First-principles data

Within LAK on r2SCAN geometries, an O atom (bonded to 3 In; 2.61 Å from the defect) at an O vacancy with one H 2.5 Å away (charge -1; as H on metal; the missing O was bonded to 4 In; the metals nearest to the vacant site are In at 1.9 Å, In at 2.0 Å, In at 2.0 Å, In at 2.4 Å and In at 3.7 Å) in a-InGaZnO (In:Ga:Zn = 4:1:1) (remark: such values missed their lab check; a learned potential made the glass; the structure isn't a minimum in HSE06; it may ionize in a larger cell; metals trap two of the electrons, and in HSE06 such forms are almost never as stable as charge +1; includes a lasting rearrangement of the glass; the sign means little, as η is near 1) is found to have a ¹⁷O NMR quadrupolar coupling parameter C_Q of 4.12 MHz.
Within r²SCAN, an O atom (bonded to 1 In, 2 Ga and 1 Zn at 1.85 to 2.21 Å) in a-InGaZnO (In:Ga:Zn = 1:4:1) (no defects, quench #5) (remark: such values missed their lab check; a learned potential made the glass) is found to have a ¹⁷O NMR quadrupolar coupling parameter C_Q of 2.67 MHz and a ηQ of 0.29.
An O atom (of a hydroxyl; neighbours In at 2.19 Å (which has 6 O), In at 2.34 Å (6 O), In at 2.49 Å (6 O); H at 0.979 Å; 0.98 Å from the defect) at interstitial H (charge +1; as a hydroxyl; nearest metals In at 2.5 Å, In at 2.7 Å, In at 2.7 Å, In at 2.8 Å and In at 2.9 Å) in amorphous In-Ga oxide (In:Ga = 2:1) was studied in LAK on r2SCAN geometries (remark: such values missed their lab check; a learned potential made the glass), where its ¹⁷O NMR quadrupolar coupling parameter C_Q equals -4.96 MHz and its ηQ equals 0.49.
An O atom (bonded to 4 Zn; to 1 In and 4 Zn without the defect; 3.51 Å from the defect) at interstitial H (charge -1; as a hydroxyl; nearest metals Zn at 2.3 Å, Zn at 2.4 Å, Ga at 2.6 Å, Zn at 2.6 Å and In at 3.0 Å) in a-InGaZnO (In:Ga:Zn = 1:3:6) was studied in LAK on r2SCAN geometries (remark: such values missed their lab check; a learned potential made the glass; metals trap two of the electrons, and in HSE06 such forms are almost never as stable as charge +1; includes a lasting rearrangement of the glass; the sign means little, as η is near 1), where its ¹⁷O NMR quadrupolar coupling parameter C_Q equals -1.22 MHz.